formula, space group, case, method, remark, maximum zone-center phonon frequency (no LO-TO splitting) [cm^-1]
Co2HfSi2, I4/mmm, "+2% biaxial strain in the (110) plane, other dimensions held", HSE06, without LO-TO splitting, 489